Computed values

RbLaS2 (R-3m), for T = 300 K; r2SCAN+rVV10; 50% quantile of the κ_L-weighted phonon frequency distribution for a 100 nm grain size: 60 cm^-1; 90% quantile of the κ_L-weighted phonon frequency distribution for a 100 nm grain size: 116 cm^-1
Sr2InTaO6 (Fm-3m), holes; r2SCAN with spin–orbit coupling; Seebeck coefficient S at room temperature and doping concentration 1e+18 cm⁻³: 732 uV/K; Seebeck coefficient S at room temperature and doping concentration 1e+19 cm⁻³: 534 uV/K; Seebeck coefficient S at room temperature and doping concentration 1e+20 cm⁻³: 338 uV/K; Seebeck coefficient S at room temperature and doping concentration 1e+21 cm⁻³: 162 uV/K
AlSiTe3 (P-31m); r2SCAN+rVV10; shortest Si–Si bond length: 2.28 Å; NN Si–Te separation: 2.51 Å; NN Al–Te separation: 2.84 Å
perovskite RbMnF3; r2SCAN+U; E above hull: 0.0 meV atom⁻¹; density: 4.29 g cm⁻³ [experiment: density 4.3 g/cm³ (298 K, X-ray density)]